Computed values

compound  space group  system  method  result
double perovskite MgPb2TeO6  Fm-3m, cubic  (001)-plane biaxial strain: +0.5%  PBE  minimum optical phonon frequency ω_min at the Γ point (imaginary modes negative) -115.0 cm-1
LuOBiS2  P4/nmm  -  r²SCAN+D3(BJ)  minimum optical phonon frequency ω_min at the Γ point (imaginary modes negative) 24.74 cm-1
tetragonal Na4LiBr5  I4/mmm, tetragonal  uniaxial strain ∥ [001]: +1%  PBE  minimum optical phonon frequency ω_min at the Γ point (imaginary modes negative) -99.76 cm-1; average high-frequency dielectric constant 2.910
NiAs-type molybdenum mononitride  P63/mmc, hexagonal  uniaxial strain ∥ [1-100]: -4.5%  PET-OMAD-S (machine-learned potential)  minimum optical phonon frequency ω_min at the Γ point (imaginary modes negative) 171.4 cm-1
TaNbC2  P4/mmm  +1.5% uniaxial strain along [110], other dimensions held  WC  minimum optical phonon frequency ω_min at the Γ point (imaginary modes negative) 172.5 cm-1
tetragonal Na4Cd2CS2  P4/mmm, tetragonal  -  PET-OMat-S (machine-learned potential)  minimum optical phonon frequency ω_min at the Γ point (imaginary modes negative) 35.98 cm-1
Cu2MgSiSe4  P-3m1  -  MACE-MPA-0 (machine-learned potential)  minimum optical phonon frequency ω_min at the Γ point (imaginary modes negative) 15.60 cm-1
hexagonal WMoS2Te2  P-6m2, hexagonal  -  r²SCAN+rVV10  minimum optical phonon frequency ω_min at the Γ point (imaginary modes negative) 28.08 cm-1
hexagonal NaSn2AsBr2  P-6m2, hexagonal  -  PBEsol  minimum optical phonon frequency ω_min at the Γ point (imaginary modes negative) 46.20 cm-1
trigonal niobium disulfide  P-3m1, trigonal  (0001)-plane biaxial strain: +1%  PBE+D3(BJ)  minimum optical phonon frequency ω_min at the Γ point (imaginary modes negative) 229.4 cm-1
tetragonal SrCaHfTaO6  I-4, tetragonal  -  MACE-MPA-0 (machine-learned potential)  minimum optical phonon frequency ω_min at the Γ point (imaginary modes negative) -107.3 cm-1
orthorhombic HfSn2SiO8  Pmmm, orthorhombic  -  PBEsol  minimum optical phonon frequency ω_min at the Γ point (imaginary modes negative) 73.42 cm-1
tetragonal WCrO6  P4/mmm, tetragonal  -  PET-OMat-S (machine-learned potential)  minimum optical phonon frequency ω_min at the Γ point (imaginary modes negative) -276.8 cm-1
monoclinic indium monoselenide  C2/m, monoclinic  (001)-plane biaxial strain: +3.6%  vdW-DF-cx  minimum optical phonon frequency ω_min at the Γ point (imaginary modes negative) 32.95 cm-1
cubic Mg3CdO4  Pm-3m, cubic  (001)-plane biaxial strain: -2%  PBEsol  minimum optical phonon frequency ω_min at the Γ point (imaginary modes negative) 106.2 cm-1; average high-frequency dielectric constant 3.900; long-wavelength refractive index n∞ averaged over polarisation directions 1.975; linear birefringence (e-ray index minus o-ray index) 0.017
tetragonal MgAg2SnS4  I-4, tetragonal  -  PET-OMAD-S (machine-learned potential)  minimum optical phonon frequency ω_min at the Γ point (imaginary modes negative) 38.03 cm-1
tetragonal HfZr2Nb2N5  I4mm, tetragonal  -  SevenNet-l3i5 (machine-learned potential)  minimum optical phonon frequency ω_min at the Γ point (imaginary modes negative) 71.90 cm-1
hexagonal TaCu  P-6m2, hexagonal  -  EAM (force field)  minimum optical phonon frequency ω_min at the Γ point (imaginary modes negative) 74.54 cm-1
orthorhombic Al3PAs2  Imm2, orthorhombic  -  PBEsol  minimum optical phonon frequency ω_min at the Γ point (imaginary modes negative) 92.02 cm-1; average high-frequency dielectric constant 9.125; long-wavelength refractive index n∞ averaged over polarisation directions 3.021
monoclinic HfCo3Si4  Pm, monoclinic  -  MACE-MPA-0 (machine-learned potential)  minimum optical phonon frequency ω_min at the Γ point (imaginary modes negative) 83.47 cm-1
CuZnGaSb2  Pmmm  -  PET-MAD-S 1.6 (machine-learned potential)  minimum optical phonon frequency ω_min at the Γ point (imaginary modes negative) -35.05 cm-1
Mo6NiSe8  R-3  -  MACE-MPA-0 (machine-learned potential)  minimum optical phonon frequency ω_min at the Γ point (imaginary modes negative) -100.1 cm-1
vacancy-ordered double perovskite cesium tin(IV) iodide  -  -  WC  minimum optical phonon frequency ω_min at the Γ point (imaginary modes negative) 12.61 cm-1
tetragonal KNaAl2Te4  I422, tetragonal  uniaxial strain ∥ [001]: -3%  PET-OMAD-S (machine-learned potential)  minimum optical phonon frequency ω_min at the Γ point (imaginary modes negative) 49.42 cm-1